DFT results

V$_{4}$Mo$_{5}$ (I4/mmm, no. 139) / HSE06 hybrid DFT / average DOS within approximately ±0.2 eV of the Fermi level 0.556 states/eV per atom
ZrTa$_{2}$Al$_{4}$(101) slab (I4/mmm, no. 139), 8.4 Å film / HSE06 hybrid DFT / average DOS within approximately ±0.2 eV of the Fermi level 0.493 states/eV per atom
YAuCuIn, (110) film, about 10 Å thick, with Cd for the outermost Au / DFT (PBEsol) / average DOS within approximately ±0.2 eV of the Fermi level 0.584 states/eV per atom
AuBi2Te (R-3m), (11-20) surface, 8.3 Å film / SOGGA / average DOS within approximately ±0.2 eV of the Fermi level 0.653 states/eV per atom